DFT results

r²SCAN gives As at the Se position in GeSb₂SeTe₃ (R3m) (under -1.5% of biaxial strain in the (0001) plane (on the ordered crystal's own axes), 1 in 4) a computed E_LUMO − E_HOMO of 0.000 eV.
r2SCAN+rVV10 gives Re at the Mo position in MoW₂Si₆ (C222) (1 in 4) a computed E_LUMO − E_HOMO of 0.000 eV.
GGA-PBEsol predicts that Cd at the In position (site 2 of 4) in AlIn₄P₂As₃ (R3m) (8.33% Cd) has a computed E_LUMO − E_HOMO of 0.000 eV.
DFT-LDA predicts that Cd substituting for In (site 2 of 4) in In4Ga2P3Sb3 (Pmm2) (12.5% Cd) has a computed E_LUMO − E_HOMO of 0.000 eV.